We ran HSE06 at r²SCAN's lattice on a Cl_C-P_Si pair in 4H-carborundum (4H, q = +2, Cs symmetry) and found that its average distance between the defect P atom and 3 neighboring C atoms is 1.805 Å.